Calculated properties

| Crystal | Case | Method | Remark | E$_{TS}$ − E$_{IS}$ without zero-point energy [eV] |
|---|---|---|---|---|
| nitrogen outdiffusion at the silicon-terminated (111) surface of C54 TiSi$_2$ | axes a < b < c, 1.5 N atoms/nm², from its most stable site 2.15 to 4.3 Å deep to that up to 2.15 Å deep | rev-vdW-DF2 | not checked against measurements; the clean surface is partly reconstructed; not the effective barrier, as the route passes a lower minimum that would trap the atom | 0.43 |